First-principles data

TaIrS4 [Pmn21], isolated sheet, layer count 2; PBE+D3(BJ); cleaving energy 0.52 J/m2
O3-NaRhO2, neutral O vacancy, 28-atom host supercell; PBEsol; average outward breathing displacement of the defect's nearest neighbours -0.082 Å; displacement d_max of the most displaced host atom 0.091 Å